Computed values

r2SCAN run on Ga3Co2Mg in Cmcm, No. 63 finished: volume = 15.3 Å³ per atom
r2SCAN run on Pd4Ca4Ge3 in C2/c, No. 15 finished: volume = 20.5 Å³ per atom
r2SCAN run on Al10Ta in Fd-3m, No. 227 finished: volume = 17.7 Å³ per atom
r2SCAN run on In8CoCa2 in P4/mmm, No. 123 finished: volume = 23.6 Å³ per atom